Computed values

When AuMg₂ (P6̄2m) is calculated with DFT-r2SCAN, the bulk modulus is 68 GPa.

We ran r2SCAN+rVV10 on MgCaNa₂Sb₂ (Pmc2₁) and found that its nearest neighbours (Mg–Sb) is 2.83 Å, its nearest neighbours (Na–Sb) is 3.07 Å and its nearest neighbours (Ca–Sb) is 3.15 Å.

We ran DFT-r2SCAN on OsRbCsF₆ (P312) and found that its electrons per atom (filled shells, Cs 5p) is 6.0, its band centre from the valence band top (filled shells, Cs 5p) is -8.48 eV, its electrons per atom (filled shells, Rb 4p) is 6.0, its band centre from the valence band top (filled shells, Rb 4p) is -10.90 eV, its electrons per atom (filled shells, Os 5d) is 5.4 and its band centre from the valence band top (filled shells, Os 5d) is -4.03 eV.

We ran r2SCAN+rVV10 on C₄H₄O₂ (P1̄) and found that its distance to the next valence band is 0.17 eV.

When La₂SbS (R3̄m) is calculated with r2SCAN+rVV10, the interband ε2 (3 eV) is 7.8 and the interband ε2 (5 eV) is 6.7.

When C₁₄H₁₂Br₂O₆Zn (C2/c) is calculated with r2SCAN+rVV10, the energy above hull is 201 meV/atom, the cohesive energy is 4.94 eV/atom and the density is 2.21 g/cm³.

When AlGa₈Mg₂ (P4/mmm) is calculated with DFT-r2SCAN (remark: metallic, and in good metals electrons carry most of the heat), the bulk over shear modulus is 3.77, the longitudinal sound speed is 3.91 km/s, the transverse sound speed is 1.73 km/s, the mean sound speed is 1.95 km/s, the Debye temperature is 221 K and the minimum lattice thermal conductivity is 0.59 W/(m K).

Measurements on B (Pnnm) find a band gap of 2.1 eV (γ (orthorhombic)). When boron (Pnnm) is calculated with DFT-HSE06, the theoretical least direct gap is 2.39 eV and the theoretical band gap with spin-orbit coupling is 2.21 eV.